Calculated properties

Q: What does PBEsol give for Co₃RhFe₂Ga₂ (Fmmm, #69)?
A: The formation energy referenced to the P4/mmm phases of Co₂FeGa and Rh₂FeGa is 31.12 meV per atom, the ν (Hill average) is 0.336, the v_L (polycrystal) is 5.760 km s⁻¹, the isotropic aggregate V_S is 2.862 km s⁻¹ and the Debye temperature derived from elastic moduli is 419.9 K.